First-principles data

When RuCoNiSi6 (P3m1, no. 156) (+2% uniaxial strain along [1-100], other dimensions held) is calculated with DFT (PBEsol), the calculated band gap is 0.00 eV.

We ran HSE06 hybrid DFT on ZnPbS2 (P4mm, no. 99) and found that its calculated band gap is 0.00 eV.

When Ga4Al3N4Sb3 (Cm, no. 8) is calculated with PBE+D4, the calculated band gap is 0.00 eV.

We ran DFT (PBE) on KBiSn2O6 (Amm2, no. 38) and found that its calculated band gap is 0.95 eV.